tetragonal BaLa₂ZnO₅ (barium lanthanum zinc oxide) [I4/mcm], strontium substitutional on barium (Sr_Ba), site fraction 1/4 / DFT-LDA (remark: doubtful: it includes the strain energy of another functional's geometry) / ΔE_sub 0.28 eV
trigonal CsAgPbF₆ (cesium silver lead fluoride) [P312] / r2SCAN meta-GGA / enthalpy of formation -2.16 eV atom⁻¹